| compound | space group | method | MAE/V [MJ/m³] | magneto-crystalline anisotropy energy E_MCA [meV per magnetic atom] | anisotropy field [T] | magnetic hardness parameter √(K/(μ₀M_s²)) | theoretical maximum energy product [kJ/m³] |
|---|---|---|---|---|---|---|---|
| orthorhombic Rh₃Ni₃Ti₂ | Pmmm | r²SCAN with spin–orbit coupling | 0.061 | 0.0097 | 0.73 | 1.32 | 9 |